Simulation summary

intermetallic UCo2Ni2Pb in Imm2, no. 44 was studied in AM05, where its largest spin moment on one atom equals 0.000 μB. Within r2SCAN+rVV10, C10H8Br2F2N2Pd in P-1 (at 1 GPa) (remark: doubtful) is found to have a hole mass (harmonic mean over directions) of 2.497 m_e. MgCo4Zn3 in P4/mmm was studied in DFT (PBEsol), where its energy of formation equals 0.08 eV per atom. Pt4Cu3Al in I4/mmm (-2% biaxial strain in the (001) plane) was studied in MACE-MPA-0 (machine-learned potential), where its volume equals 13.8 Å³ per atom. Within hybrid DFT (HSE06), delafossite copper indium oxide (+1.5% shear strain between [1-100] and [11-20]) is found to have a computed smallest direct gap of 2.639 eV, an energy relative to the unstrained cell of 0.547 meV/atom and a shear stress of 0.852 GPa. Within DFT (r2SCAN), Cd4Te3Se in P-43m (+1.6% biaxial strain in the (001) plane, other dimensions held) is found to have a computed band gap of 0.90 eV. Within hybrid DFT (HSE06), Pb4Zn2S3Se3 in C2/m is found to have a computed smallest direct gap of 0.869 eV. Within DFT (PBEsol), intermetallic Ir7Hg in Fm-3m, no. 225 is found to have a reflectance at 589 nm of 76.21 %, a refractive index at 589 nm of 2.338, an extinction coefficient at 589 nm of 5.307, a refractive index at 193 nm of 1.181 and an extinction coefficient at 193 nm of 1.805.